{"compound": "Ge13SiC2", "space_group": "Cm, No. 8", "method": "HSE06", "cell volume per atom [Å^3/atom]": 19.6}
{"compound": "TiLiAu", "space_group": "I4mm, No. 107", "method": "RPA@PBEsol", "remark": "not the ground state; doubtful: it includes the strain energy of another functional's geometry", "ΔEf [eV/atom]": -0.19}